Within DLPNO-CCSD(T)/CBS//B3LYP-D4 plus ωB97M-V/SMD solvation, the aqueous process that converts HF + Y(OH)2(OSi(OH)3)(H2O) to Si(OH)4 + YF(OH)2(H2O) (un-ionized molecules at 1 M in pure water, without explicit solvation) (remark: checked against only a few measurements; the continuum hydrates HF too weakly) is found to have a ΔG_rxn at 25 °C of -43.1 kJ mol⁻¹. Within scalar-relativistic r2SCAN, a neutral Na atom interacting with a neutral Mn atom in vacuum (lowest-energy state found, with respect to the isolated atoms) (remark: not checked against measurements) is found to have an interatomic potential at 1.6 Å of 5.406 eV, an interatomic potential at 1.8 Å of 2.859 eV, an interatomic potential at 2 Å of 1.522 eV, an interatomic potential at 2.2 Å of 0.778 eV, an interatomic potential at 2.4 Å of 0.380 eV and an interatomic potential at 2.6 Å of 0.041 eV. Within LAK on r2SCAN geometries, a Ga atom (bonded to 4 O; 4.00 Å from the defect) at an O vacancy (charge 0; the missing O was bonded to 2 In, 1 Ga and 1 Zn; nearest metals Ga at 1.5 Å, Zn at 1.8 Å, In at 2.0 Å, In at 2.5 Å and Zn at 3.3 Å) in InGaZnO4 (amorphous, quench rate = 3 K/ps) (remark: such values missed their lab check; a learned potential made the glass) is found to have a ⁷¹Ga quadrupole coupling C_Q (eQV_zz/h) of 12.6 MHz. polar orthorhombic Hf0.5Zr0.5O2 doped with 6.25% Sc (cation-site basis) with both compensating (1.56%) and uncompensated (1.56%) vacancies on the O sites (unstressed, one Hf15Zr15Sc2O62 SQS, uniform polarization inversion, SA-type oxygen displacement across the cation planes, Pbcm structure on the path) was studied in HSE06 on r2SCAN+rVV10 geometries, where its calculated energy gap (at the transition state) equals 1.79 eV. Within r2SCAN+rVV10, Ce-doped polar orthorhombic ZrO2 (Pca2₁) with Ce on 6.25% of cation sites (ε = +2% (biaxial), (111) film, Zr30Ce2O64 SQS supercell, uniform P reversal, oxygen moving across the cation planes via a Pbcm structure) (remark: not checked against measurements) is found to have a ferroelectric switching energy barrier of 146.2 meV per formula unit, an energy difference between the reversed and initial states at fixed dopant positions of -5.5 meV per formula unit, a spontaneous polarization P_s (half the switched charge along c) of 72.5 μC cm⁻² and an out-of-plane spontaneous polarization of 41.3 μC cm⁻². the decomposition of adsorbed CH3CH to adsorbed CH3C and adsorbed H on the silicon-terminated (10-11) face of hexagonal MoSi2 was studied in harmonic transition-state theory on rev-vdW-DF2 (remark: this method missed its lab check on barriers), where its log10 of the rate constant of the forward reaction in s⁻¹ at 200 °C equals 5.7, its log10 of the rate constant of the forward reaction in s⁻¹ at 300 °C equals 7.0, its log10 of the rate constant of the forward reaction in s⁻¹ at 400 °C equals 7.9 and its log10 of the reverse reaction rate per site in s⁻¹ at unit coverages and 300 °C equals 7.8. isolated Ta atom on a suspended pristine 1H-MoS2 monolayer was studied in HSE06+rVV10 on r2SCAN+rVV10 geometries (remark: the same calculation in r2SCAN+rVV10 missed its lab check; a lower state that displaces an atom of the sheet isn't counted), where its binding energy at the global-minimum site with respect to the free atom, positive if bound equals 3.42 eV. SiMe3Cl adsorbed on fluorinated rutile SnO2(110), with 4.7 terminal F and 4.7 bridging F per nm² (coverage 0.78 per nm², intact) was studied in r2SCAN+rVV10 (remark: not checked against measurements; depends on the slab's thickness), where its E_ad (negative values indicate attraction to the surface) equals -0.52 eV. the gas-phase ligand exchange Ru(dmpd)2 + Al(CH3)3 → Ru(dmpd)(CH3) + Al(dmpd)(CH3)2 (dmpd: 2,4-dimethylpentadienyl) was studied in ωB97X-D3(BJ), where its length of the reacting Ru–C bond in the first reactant equals 2.15 Å, its MBO of the reacting Ru–C bond in reactant 1 equals 2.79, its Ru Hirshfeld charge (first reactant) equals 0.38 e, its d(Al–C) of the reacting bond in the second reactant equals 1.96 Å, its Mayer bond order (MBO) of the reactive Al–C bond in the second reactant equals 1.05 and its Hirshfeld partial charge on the Al atom of the second reactant equals 0.59 e. A Ga atom (neighbours O at 1.83, 1.84 and 1.88 Å; nearest metal In at 3.14 Å; 1.79 Å from the defect) with the most spin in its sphere at an O vacancy (charge +1; the missing O was bonded to 2 In and 1 Ga; nearest metals Ga at 1.8 Å, In at 2.1 Å, In at 2.7 Å, In at 2.9 Å and In at 3.7 Å) in amorphous In-Ga oxide (In:Ga = 3:1) was studied in HSE06 on r2SCAN geometries (remark: a learned potential made the glass; this form is never the stable one in HSE06), where its s contribution to the local spin moment in the PAW sphere equals 0.095 electrons, its on-site p spin magnetisation within the PAW radius equals 0.106 electrons and its net spin of d character in the atom's projector augmented-wave sphere equals 0.009 electrons. an originally bare rutile-type TiO2(110) slab with 3.5 O nm⁻² removed and 2 F added in place of each (1.15 nm² slab cell) was studied in r2SCAN+rVV10 (remark: from a provisional projection; sensitive to the slab's thickness), where its average F–Ti ICOHP of added F bonded to 2 Ti equals -3.29 eV and its ⟨ICOBI⟩(F–Ti), added F, CN_Ti = 2 equals 0.39. Within rev-vdW-DF2, the reaction Ni(CH2CHCH2)(Cp)* → Ni(Cp)* + CH2CHCH2* on Al/Ni-terminated NiAl(110) (remark: this method missed its lab check; DFT didn't follow the whole path) is found to have a forward barrier E_a,fwd, referenced to the adsorbed reactant of 1.23 eV and a transition-state energy relative to the gas-phase reactant of 0.62 eV. Within binary-encounter-Bethe (BEB) theory on Hartree-Fock orbitals with an ωB97M-V threshold, gaseous Ru(Me-amd)(CO) (name: carbonyl(N,N'-dimethylacetamidinato)ruthenium) (remark: not checked against measurements; Hartree-Fock's electronic state may differ from DFT's) is found to have a total electron-impact ionization cross section at 50 eV of 21.2 Å², a total electron-impact ionization cross section at 70 eV of 22.7 Å², a total electron-impact ionization cross section at 100 eV of 22.5 Å², a total electron-impact ionization cross section at 200 eV of 18.3 Å², a total electron-impact ionization cross section at 500 eV of 11.0 Å² and a total electron-impact ionization cross section at 1000 eV of 6.72 Å². Within rev-vdW-DF2//r2SCAN+rVV10, the reaction [C2H2N3]H* + Hf(NMe2)4 → [C2H2N3]Hf(NMe2)3* + HNMe2 (Hf(NMe2)4 = tetrakis(dimethylamido)hafnium) at a full inhibitor layer of 1,2,4-triazole (bound by triazole → C2H3N3*; 3.8 per nm²), less one molecule per cell, on clean ruthenium (0001) surface (in-plane cell area 1.57 nm²) (remark: not checked against measurements; the separated products may be too high) is found to have a reaction energy including product desorption, relative to the separated reactants of -1.35 eV. Within LAK on r2SCAN geometries, a Zn atom (neighbours O at 1.94, 1.95, 1.98 and 2.11 Å; H at 1.90 Å; nearest metal Zn at 2.69 Å; 1.9 Å from the defect) at interstitial H (charge 0; as H on metal; nearest metals Zn at 1.7 Å, Zn at 1.9 Å, Ga at 3.1 Å, Zn at 3.4 Å and Ga at 3.6 Å) in amorphous Ga-Zn oxide (Ga:Zn = 1:1) (remark: a learned potential made the glass; the structure isn't a minimum in HSE06; the isotropic part lacks core polarization; this form is never the stable one in HSE06) is found to have a contact hyperfine coupling to the Zn-67 nucleus of -41.4 MHz, a principal ⁶⁷Zn hyperfine coupling constant of smallest magnitude of -32.2 MHz, a ⁶⁷Zn hyperfine principal value (intermediate in magnitude) of -37.5 MHz and a largest-magnitude principal component of the zinc-67 hyperfine interaction of -54.5 MHz. Within r2SCAN+rVV10, the reaction Si-O + HF → Si-F + H-O of one molecule with one Si-O bond in amorphous Zn2SiO4 (at one 1.6 Å bond picked for a low transition state, with the attacked Si bonded to 4 O, and the leaving O to 1 Si and 1 Zn at an angle of 109° to the bond) (remark: a learned potential made the glass; other bonds change too; rough, as the saddle's unstable mode wasn't resolved; a higher saddle may lie on the way) is found to have a change in zero-point energy from the isolated gas molecule and empty glass to the transition state of 0.09 eV. Within LAK on r2SCAN geometries, an O atom (bonded to 1 Ga and 3 Zn at 1.86 to 2.16 Å) in amorphous gallium-zinc oxide (1:2 Ga:Zn) (defect-free quenched configuration #2) (remark: such values missed their lab check; a learned potential made the glass) is found to have a C_Q(¹⁷O) of 1.87 MHz. Ag3BO3 (R32, #155) (structure optimized with r2SCAN) was studied in PBEsol + Boltzmann transport with a constant mean free path (remark: the same calculation in r2SCAN missed its lab check; the lattice has imaginary phonons at 295 K in one or more functionals), where its single-band carrier concentration at 295 K from the absolute value of the mean R_H equals 0.958 ×10²² cm⁻³ and its Hall-effect mobility at 295 K per nm of carrier mean free path equals 0.796 cm²/(V s). Within ωB97X-D3(BJ), the first-order saddle point on the gas-phase protolysis pathway from SiH(CH3)3 + N2H4 to SiH(CH3)2(NHNH2) + CH4 (singlet pathway) is found to have an absolute value of the imaginary frequency of 1187 cm^-1 and a Hirshfeld partial charge summed over the first reactant's atoms of -0.20 e. B-doped monoclinic ZrO2 (P21/c) with B on 12.5% of cation sites and charge-compensating vacancies on 3.12% of O sites (no applied stress, one SQS realization with cell contents Zr28B4O62) was studied in r²SCAN (remark: not checked against measurements), where its direction-averaged optical permittivity equals 4.52. Within scalar-relativistic CCSD(T), a neutral Zn atom interacting with a neutral Os atom in vacuum (lowest electronic state found, unrestricted calculation) (remark: unlike r2SCAN's) is found to have a number of unpaired electrons (n_α − n_β) at r = 1.4 Å of 0.00. Within transition-state theory on optB88-vdW//r2SCAN+rVV10, the reaction O-H* + Hf(NMe2)4 → O-Hf(NMe2)3* + HNMe2 (Hf(NMe2)4 = tetrakis(dimethylamido)hafnium) at a full inhibitor layer of 2,2,6,6-tetramethyl-3,5-heptanedione (enol) (bound by Hthd + OH* → C11H19O2* + H2O; 1.4 per nm²) on amorphous SiO2 with 4.1 OH per nm² (1.45 nm² cell, gas at 10 Pa) (remark: not checked against measurements; from a constrained structure, not a true saddle; one patch of a glass that a learned potential made; the reference layer relaxed to a lower form; the slab has a lower form; with estimated vibrations) is found to have an Arrhenius activation energy of the reaction from the adsorbed state at 250 °C of 1.19 eV, a lg(k/s⁻¹) for the reaction starting from the adsorbed state, 250 °C of -1.6, a log10(k_−1/s⁻¹) for the reverse step at 250 °C of 4.6 and a log10 γ (γ = reaction probability per collision) at 250 °C of -10.6. Within PBE0-D3(BJ)//ωB97X-D3(BJ), the gas-phase abstraction reaction of TaI5 with SiH3 to give TaI4 and SiH3I (remark: the same calculation in ωB97M-V missed its lab check on transition metals' reaction enthalpies; strong spin-orbit coupling is left out) is found to have a heat of reaction ΔH at 298 K of -125.0 kJ mol⁻¹. Within RPBE, the (-1 -2 1)//(-3 -2 5) asymmetric boundary (94°) in FeB-structured TiSi (remark: not checked against measurements) is found to have a grain boundary formation energy of 1.36 J/m2. A B atom (bonded to 3 F, and to O of the surface) of intact adsorbed BF3 on Mo(110), with half a layer of O in threefold hollows (2×1) (coverage 0.89 per nm²) was studied in PBEsol ΔSCF on r2SCAN+rVV10 geometries (remark: its lab check passed, but had no case like this), where its B 1s XPS peak position on a Fermi-referenced binding-energy scale calibrated with one measured line equals 193.58 eV. gas-phase CF3NF2 fragmentation yielding CF3 and NF2 (parent molecule: pentafluoromethylamine) was studied in PBE0-D3(BJ)//ωB97X-D3(BJ) (remark: not checked against measurements), where its 0 K bond dissociation energy equals 2.46 eV. An I atom (bonded to Hf) of intact adsorbed HfI4 on HfO2(-111) (monoclinic, hydroxylated, 2.3 terminal OH nm⁻² + 2.3 bridging OH nm⁻²) (coverage = 0.76/nm2) was studied in HSE06 ΔSCF on r2SCAN+rVV10 geometries (remark: not checked against measurements; at best metastable, as a reacted form is lower; a bond of the surface opens), where its I 3d5/2 BE shift (reference: I attached to Hf in HfI4 vapor) equals -1.51 eV. Within transition-state theory on rev-vdW-DF2//r2SCAN+rVV10, tricarbonyl(1,3-cyclohexadiene)ruthenium adsorbed on a full inhibitor layer of pyridine (bound by pyridine → C5H4N* + ½ H2; 4.5 per nm²) on bare TiN(100) (1.78 nm² cell, gas at 10 Pa) (remark: not checked against measurements; its electronic state is in doubt; with estimated vibrations) is found to have a log10 of the equilibrium fractional coverage by the intact molecule at 250 °C, ignoring reactions of -10.6. Within r2SCAN+rVV10, wurtzite GaN with B on 16.7% of the cation sites ((0001) film at +3% biaxial strain, one quasi-random Ga40B8N48 cell) is found to have an effective coordination of Ga atoms of 4.0, a mean Ga bond length of 1.958 Å, an effective coordination of B atoms of 3.7, a mean B bond length of 1.619 Å, an effective coordination of N atoms of 3.2 and a mean N bond length of 1.831 Å. the gas-phase ligand exchange AlH(CH3)2 + AlH3 → AlH2(CH3) + AlH2(CH3) was studied in collision theory for hard spheres 5 Å across (remark: not checked against measurements; no saddle was found, and the real rate may be far lower; the pair may be trapped as a complex), where its log10 of an upper bound on the high-pressure-limit rate coefficient in cm³ molecule⁻¹ s⁻¹ at 100 °C equals -9.4, its log10 of an upper bound on the high-pressure-limit rate coefficient in cm³ molecule⁻¹ s⁻¹ at 200 °C equals -9.4, its log10 of an upper bound on the high-pressure-limit rate coefficient in cm³ molecule⁻¹ s⁻¹ at 300 °C equals -9.3 and its log10 of an upper bound on the high-pressure-limit rate coefficient in cm³ molecule⁻¹ s⁻¹ at 400 °C equals -9.3. An In atom (bonded to 5 O; 3.73 Å from the defect) at an O vacancy holding one H (charge +1; as H on metal; the missing O was bonded to 1 In and 2 Zn; nearest metals In at 1.8 Å, Zn at 2.1 Å, Zn at 2.7 Å, In at 3.6 Å and In at 3.6 Å) in amorphous indium-zinc oxide (5:1 In:Zn) was studied in LAK on r2SCAN geometries (remark: such values missed their lab check, which had only other elements; a learned potential made the glass), where its ¹¹⁵In C_Q equals 225 MHz. Within scalar-relativistic ωB97M-V, a neutral Cl atom interacting with a neutral K atom in vacuum (lowest state found, impact parameter b = 0, vs. E_cm) (remark: not checked against measurements) is found to have a minimum interatomic separation R_min in a collision at 1 eV of 1.849 Å, a minimum interatomic separation R_min in a collision at 3 eV of 1.766 Å, a minimum interatomic separation R_min in a collision at 10 eV of 1.575 Å, a minimum interatomic separation R_min in a collision at 30 eV of 1.283 Å, a minimum interatomic separation R_min in a collision at 100 eV of 0.969 Å and a minimum interatomic separation R_min in a collision at 300 eV of 0.711 Å.